Mg₁₅Co (P6̄m2), Li_Mg defect (site 5 of 5), sublattice concentration 1/45 by GGA-PBEsol => substitutional energy -0.07 eV
ordered Zr₀.₅Ti₀.₅SnS₄ (P2/m), Cl_S defect (next to 2 Sn and 1 Ti), sublattice concentration 1/16 by r2SCAN+D3(BJ) => substitutional energy -1.01 eV